Simulation summary

With PET-OMAD-S (machine-learned potential), we obtain for Nb2SiC in P63/mmc a B0 of 198 GPa.

With MACE-MPA-0 (machine-learned potential), we obtain for trigonal InAl5As3Sb3 in #156 a B0 of 57 GPa.

With DFT-r2SCAN, we obtain for Ni4SiGe in Pmn21 a B0 of 195 GPa.

With PET-OMat-S (machine-learned potential), we obtain for GaAsS4 in I-4 a B0 of 16 GPa.

With DFT-PBEsol, we obtain for CaIn in Pm-3m (on the lattice of CaLi) a B0 of 23 GPa.

Calculations on triclinic C6Cl8O4 in #2 with rVV10 yield a B0 of 11 GPa.

Calculations on SrCoGaO6 in P-31m with PET-OMat-S (machine-learned potential) yield a B0 of 85 GPa.

With DFT-PBEsol, we obtain for rhombohedral zinc tin bromide ZnSnBr6 in #148 a B0 of 25 GPa.